| Crystal | Symmetry | Case | Method | Result |
|---|---|---|---|---|
| orthorhombic NH4Cd2F5 | Pnma | - | r²SCAN | mass per unit volume 4.58 g/cm³; energy relative to competing phases 25 meV/atom; energy of cohesion 3.41 eV/atom |
| NiPt2Si3 | Pnma | - | r²SCAN | mass per unit volume 10.55 g/cm³; energy relative to competing phases 10 meV/atom; energy of cohesion 5.62 eV/atom; D(EF) 0.23 per eV per atom |
| TaMo3Si8 | P4/mmm | - | r²SCAN | mass per unit volume 7.03 g/cm³; energy relative to competing phases 37 meV/atom; energy of cohesion 5.61 eV/atom; D(EF) 0.26 per eV per atom |
| TiTaW2C4 | R-3m | - | PBEsol | mass per unit volume 12.90 g/cm³; energy relative to competing phases 97 meV/atom; D(EF) 0.23 per eV per atom |
| orthorhombic K2AgCu2SeS2 | Cmcm | - | r2SCAN+rVV10 | mass per unit volume 3.75 g/cm³; energy relative to competing phases 103 meV/atom; energy of cohesion 3.40 eV/atom; D(EF) 0.24 per eV per atom |
| Fe3Ir2Ga | Immm | - | r²SCAN | mass per unit volume 13.14 g/cm³; energy relative to competing phases 9 meV/atom; energy of cohesion 5.45 eV/atom; D(EF) 0.41 per eV per atom |
| cubic Ti3Ni3Sb4 | I-43d | - | r²SCAN | mass per unit volume 7.68 g/cm³; energy relative to competing phases 181 meV/atom; energy of cohesion 4.25 eV/atom |
| tetragonal (NF4)(AsF6) | P4/n | - | rev-vdW-DF2 | mass per unit volume 2.87 g/cm³ |
| tetragonal Ge3Si2 | P4_12_12 | - | r2SCAN+rVV10 | mass per unit volume 4.17 g/cm³; energy relative to competing phases 44 meV/atom; energy of cohesion 4.32 eV/atom |
| monoclinic Si35C37 | Pm | - | HSE06 | mass per unit volume 3.23 g/cm³; energy relative to competing phases 44 meV/atom |
| PbMg3O2(BO3)2 | P21/c | no spin | r2SCAN+rVV10 | mass per unit volume 4.96 g/cm³; energy of cohesion 5.63 eV/atom |
| rhombohedral MgVO2 | R-3m | - | r²SCAN | mass per unit volume 4.67 g/cm³; energy relative to competing phases 17 meV/atom; energy of cohesion 5.62 eV/atom |